DFT results

[DFT (PBEsol)] S2 Se1 Sn6 Te3 (space group C2/m, monoclinic) (remark: without LO-TO splitting): top optical phonon = 152 cm⁻¹
[r2SCAN meta-GGA] Fr2KBiH2F4 (space group I4/mmm): energy of formation = -1.87 eV per atom
[r2SCAN meta-GGA] Cs4SiGeS6 (space group Cm), at 8 GPa (remark: without LO-TO splitting): top optical phonon = 620 cm⁻¹
[r2SCAN meta-GGA] Ba1 Hg1 S2 (space group R3̄m, rhombohedral): lowest optical phonon at the zone centre (negative if imaginary) = 58.33 cm⁻¹
[HSE06 hybrid DFT] Zn3Si2GeP6 (space group C2): highest zone-centre vibration of the computed cell = 502.1 cm⁻¹, energy of mixing from ZnGeP2 and ZnSiP2 in the P-4m2 structure = -0.616 meV/atom
[BEEF-vdW] α-Bi, +3% [11̄00] uniaxial strain, lateral dimensions fixed: lowest optical phonon at the zone centre (negative if imaginary) = 76.54 cm⁻¹
[HSE06 hybrid DFT] BaVF6 (space group R-3m): calculated band gap = 3.25 eV
[DFT (PBEsol)] As2 Bi1 Gd3 (space group P3̄m1, trigonal): density = 8.677 g/cm³, mean distance to the nearest neighbour = 2.942 Å, lattice constant a = 4.182 Å, lattice constant c = 10.49 Å, mean distance from the Gd site to its 6 nearest neighbours = 2.984 Å
[r²SCAN+SOC] Mo2 Ni6 Ru3 W1 (space group C2/m, monoclinic): volume = 12.4 Å³ per atom
[PET-OMat-S (machine-learned potential)] BaIrRhP2 (space group I-4m2): volume = 20.2 Å³ per atom
[PET-OMat-S (machine-learned potential)] Br1 N1 Th1 (space group P4/nmm, tetragonal) (remark: doubtful: it relaxed to a cell whose proportions differ from the given one's by over 8%; without LO-TO splitting): top optical phonon = 578 cm⁻¹
[PET-OMat-S (machine-learned potential)] As1 Cd1 Sb1 Sr2 (space group Cmc2₁, orthorhombic): volume = 32.1 Å³ per atom